Computed values

At the r2SCAN level, amorphous (ZnO)0.826(Ga2O3)0.049(SnO2)0.087(Al2O3)0.038 (remark: a learned potential made the glass) shows a static dielectric constant ε0 of 12.586. At the r2SCAN level, amorphous (SnO2)0.695(Ga2O3)0.198(GeO2)0.108 (remark: a learned potential made the glass) shows a static dielectric constant ε0 of 13.200. At the r2SCAN level, amorphous Al88Nb7Ti5 oxide (remark: a learned potential made the glass) shows a static dielectric constant ε0 of 9.686. According to r2SCAN, amorphous Ge14As6Sb10Te70 (at.%) (remark: a learned potential made the glass) has a static dielectric constant ε0 of 30.765. According to r2SCAN, amorphous Ge21Se46S33 (at.%) (remark: a learned potential made the glass) has a static dielectric constant ε0 of 6.497. At the r2SCAN level, amorphous (SiO2)0.83(ZrO2)0.17 (remark: a learned potential made the glass) shows a static dielectric constant ε0 of 5.142. According to r2SCAN, amorphous (Ga2O3)0.636(In2O3)0.234(ZnO)0.131 (remark: a learned potential made the glass) has a static dielectric constant ε0 of 11.884. At the r2SCAN level, amorphous Si0.53Al0.47O1.115N0.434 (remark: a learned potential made the glass) shows a static dielectric constant ε0 of 6.907. According to r2SCAN, amorphous Si0.56Al0.29B0.15O0.712N0.712 (remark: a learned potential made the glass) has a static dielectric constant ε0 of 7.334. According to r2SCAN, glassy Zn32.6Ga14O53.5 (remark: a learned potential made the glass) has a static dielectric constant ε0 of 12.263. At the r2SCAN level, amorphous (SnO2)0.754(SiO2)0.199(In2O3)0.047 (remark: a learned potential made the glass) shows a static dielectric constant ε0 of 12.973. At the r2SCAN level, amorphous Ge14P9Te50S27 (at.%) (remark: a learned potential made the glass) shows a static dielectric constant ε0 of 17.744. According to r2SCAN, amorphous B78H22 (mass density 2.230 g cm⁻³) (remark: a learned potential made the glass) has a static dielectric constant ε0 of 16.631. At the r2SCAN level, amorphous (TiO2)0.514(GeO2)0.369(Ta2O5)0.117 (remark: a learned potential made the glass) shows a static dielectric constant ε0 of 15.032. At the r2SCAN level, amorphous (ZrO2)0.76(Ta2O5)0.17(HfO2)0.07 (remark: a learned potential made the glass) shows a static dielectric constant ε0 of 22.356. According to r2SCAN, amorphous Si5Se95 (at.%) (remark: a learned potential made the glass) has a static dielectric constant ε0 of 7.565.